Sc3Ag2Zn3 in P-62m by PET-OMAD-S (machine-learned potential) -> elastic stiffness coefficient c44 45.46 GPa, νH 0.342, speed of sound (longitudinal, polycrystalline) 4.418 km s⁻¹, vt (polycrystal) 2.165 km s⁻¹, elastic-constant Debye temperature TD 274.2 K
Hf3ZrCN2 in I4mm by MACE-MPA-0 (machine-learned potential) -> elastic stiffness coefficient c44 126.7 GPa, νH 0.252, speed of sound (longitudinal, polycrystalline) 5.810 km s⁻¹, vt (polycrystal) 3.344 km s⁻¹, elastic-constant Debye temperature TD 462.6 K
MgHg5S2Te4 in P3m1 by DFT-PBEsol -> elastic stiffness coefficient c44 10.80 GPa, νH 0.365, speed of sound (longitudinal, polycrystalline) 2.931 km s⁻¹, vt (polycrystal) 1.351 km s⁻¹, elastic-constant Debye temperature TD 144.1 K
LaPtGe3 in I4mm by MACE-MPA-0 (machine-learned potential) -> elastic stiffness coefficient c44 40.90 GPa, νH 0.332, speed of sound (longitudinal, polycrystalline) 4.026 km s⁻¹, vt (polycrystal) 2.017 km s⁻¹, elastic-constant Debye temperature TD 245.6 K
Zn6SnO8 in Fm-3m by optPBE-vdW -> elastic stiffness coefficient c44 69.85 GPa, νH 0.329, speed of sound (longitudinal, polycrystalline) 5.679 km s⁻¹, vt (polycrystal) 2.868 km s⁻¹, elastic-constant Debye temperature TD 427.4 K
La2InCuSi2 in P-6m2 by MACE-MPA-0 (machine-learned potential) -> elastic stiffness coefficient c44 45.11 GPa, νH 0.249, speed of sound (longitudinal, polycrystalline) 4.501 km s⁻¹, vt (polycrystal) 2.600 km s⁻¹, elastic-constant Debye temperature TD 299.0 K
Cd4ZnSeTe4 in R3m by PET-OMat-S (machine-learned potential) -> elastic stiffness coefficient c44 12.60 GPa, νH 0.327, speed of sound (longitudinal, polycrystalline) 3.211 km s⁻¹, vt (polycrystal) 1.627 km s⁻¹, elastic-constant Debye temperature TD 168.2 K
Li2Mg2SbBi in P4mm by PET-OMat-S (machine-learned potential) -> elastic stiffness coefficient c44 8.15 GPa, νH 0.305, speed of sound (longitudinal, polycrystalline) 2.994 km s⁻¹, vt (polycrystal) 1.587 km s⁻¹, elastic-constant Debye temperature TD 180.4 K
Au4Zn2Al in I4/mmm by MACE-MPA-0 (machine-learned potential) -> elastic stiffness coefficient c44 43.64 GPa, νH 0.440
Hg6S5Se in P3m1 by DFT-PBEsol -> elastic stiffness coefficient c44 13.09 GPa, νH 0.378, speed of sound (longitudinal, polycrystalline) 3.202 km s⁻¹, vt (polycrystal) 1.416 km s⁻¹, elastic-constant Debye temperature TD 160.8 K
CaAuSi3 in I4mm by PET-MAD-S 1.6 (machine-learned potential) -> elastic stiffness coefficient c44 42.88 GPa, νH 0.346, speed of sound (longitudinal, polycrystalline) 4.764 km s⁻¹, vt (polycrystal) 2.312 km s⁻¹, elastic-constant Debye temperature TD 292.7 K
In5PAs4 in I-4 by DFT-PBEsol -> elastic stiffness coefficient c44 36.37 GPa, νH 0.296, Vickers hardness predicted by an empirical model 4.118 GPa, speed of sound (longitudinal, polycrystalline) 4.157 km s⁻¹, vt (polycrystal) 2.239 km s⁻¹, elastic-constant Debye temperature TD 246.2 K
NiAg4Al5 in P4/mmm by PET-OMat-S (machine-learned potential) (remark: doubtful: the cell is unstable against strain in DFT) -> elastic stiffness coefficient c44 2.61 GPa, νH 0.440
Cd3HgS2Se2 in R3m by DFT (LDA) -> elastic stiffness coefficient c44 14.35 GPa, νH 0.373, speed of sound (longitudinal, polycrystalline) 3.688 km s⁻¹, vt (polycrystal) 1.659 km s⁻¹, elastic-constant Debye temperature TD 187.9 K
HfWC in P31m by PET-OMAD-S (machine-learned potential) -> elastic stiffness coefficient c44 140.8 GPa, νH 0.271, speed of sound (longitudinal, polycrystalline) 5.276 km s⁻¹, vt (polycrystal) 2.955 km s⁻¹, elastic-constant Debye temperature TD 408.2 K
MgCd4O5 in I-4 by MACE-MPA-0 (machine-learned potential) -> elastic stiffness coefficient c44 37.10 GPa, νH 0.390, speed of sound (longitudinal, polycrystalline) 4.685 km s⁻¹, vt (polycrystal) 1.990 km s⁻¹, elastic-constant Debye temperature TD 266.3 K
Sr2PdSe in R-3m by MACE-MPA-0 (machine-learned potential) -> elastic stiffness coefficient c44 23.93 GPa, νH 0.260, speed of sound (longitudinal, polycrystalline) 3.534 km s⁻¹, vt (polycrystal) 2.013 km s⁻¹, elastic-constant Debye temperature TD 211.0 K
CdThF6 in Fm-3m by DFT-HSE06 -> elastic stiffness coefficient c44 7.23 GPa, νH 0.358
CsYTe2 in P63/mmc by PET-MAD-S 1.6 (machine-learned potential) -> elastic stiffness coefficient c44 19.23 GPa, νH 0.243, speed of sound (longitudinal, polycrystalline) 3.226 km s⁻¹, vt (polycrystal) 1.879 km s⁻¹, elastic-constant Debye temperature TD 182.2 K
Rh4NiRuAl6 in I4/mmm by PET-OMat-S (machine-learned potential) -> elastic stiffness coefficient c44 110.2 GPa, νH 0.289, speed of sound (longitudinal, polycrystalline) 6.345 km s⁻¹, vt (polycrystal) 3.455 km s⁻¹, elastic-constant Debye temperature TD 484.7 K
AgBSnO4 in I-4 by MACE-MPA-0 (machine-learned potential) -> elastic stiffness coefficient c44 17.80 GPa, νH 0.390, speed of sound (longitudinal, polycrystalline) 4.550 km s⁻¹, vt (polycrystal) 1.935 km s⁻¹, elastic-constant Debye temperature TD 270.8 K
Ca3MgC4N8 in R-3m by PET-OMAD-S (machine-learned potential) -> elastic stiffness coefficient c44 8.34 GPa, largest normal-mode wavenumber at the simulation cell's Brillouin-zone center 2074 cm^-1, mixing energy relative to MgCN2 and CaCN2 in the R-3m structure 15.94 meV/atom, νH 0.367
Hg4SnPb3S4 in P3m1 by DFT-PBEsol -> elastic stiffness coefficient c44 15.74 GPa, largest normal-mode wavenumber at the simulation cell's Brillouin-zone center 215.4 cm^-1, mixing energy relative to HgSnS and HgPbS in the P3m1 structure -5.128 meV/atom, νH 0.327, speed of sound (longitudinal, polycrystalline) 2.288 km s⁻¹, vt (polycrystal) 1.161 km s⁻¹
Ru2CoAl3 in P4/mmm by SevenNet-l3i5 (machine-learned potential) -> elastic stiffness coefficient c44 73.71 GPa, νH 0.329, speed of sound (longitudinal, polycrystalline) 6.532 km s⁻¹, vt (polycrystal) 3.301 km s⁻¹, elastic-constant Debye temperature TD 470.0 K
CdY2Ag in Fm-3m by DFT (LDA) -> elastic stiffness coefficient c44 39.54 GPa, νH 0.347, speed of sound (longitudinal, polycrystalline) 3.941 km s⁻¹, vt (polycrystal) 1.908 km s⁻¹, elastic-constant Debye temperature TD 224.2 K
SnPb3S3Se in R3m by DFT (LDA) -> elastic stiffness coefficient c44 55.98 GPa, νH 0.256, speed of sound (longitudinal, polycrystalline) 3.815 km s⁻¹, vt (polycrystal) 2.184 km s⁻¹, elastic-constant Debye temperature TD 247.9 K
MgIrCuGa in F-43m by DFT-HSE06 -> elastic stiffness coefficient c44 85.01 GPa, νH 0.383
BeHg6Te7 in R3m by DFT-PBEsol -> elastic stiffness coefficient c44 13.73 GPa, νH 0.349, speed of sound (longitudinal, polycrystalline) 2.872 km s⁻¹, vt (polycrystal) 1.383 km s⁻¹, elastic-constant Debye temperature TD 144.7 K
Pb2AlNbO6 in P4/mmm by MACE-MPA-0 (machine-learned potential) -> elastic stiffness coefficient c44 98.32 GPa, νH 0.268, speed of sound (longitudinal, polycrystalline) 5.935 km s⁻¹, vt (polycrystal) 3.341 km s⁻¹, elastic-constant Debye temperature TD 473.1 K
SrCuGaN in P4/nmm by PET-MAD-S 1.6 (machine-learned potential) -> elastic stiffness coefficient c44 31.51 GPa, νH 0.318, speed of sound (longitudinal, polycrystalline) 4.725 km s⁻¹, vt (polycrystal) 2.440 km s⁻¹, elastic-constant Debye temperature TD 315.2 K
Cs2MnCl4Br2 in I4/mmm by DFT-PBEsol -> elastic stiffness coefficient c44 7.23 GPa, largest local spin magnetic moment μ_spin 2.822 μB, νH 0.264, speed of sound (longitudinal, polycrystalline) 2.288 km s⁻¹, vt (polycrystal) 1.296 km s⁻¹, elastic-constant Debye temperature TD 138.1 K
ScZr2N3 in P-3m1 by PET-MAD-S 1.6 (machine-learned potential) -> elastic stiffness coefficient c44 169.7 GPa, νH 0.214, speed of sound (longitudinal, polycrystalline) 8.052 km s⁻¹, vt (polycrystal) 4.858 km s⁻¹, elastic-constant Debye temperature TD 701.5 K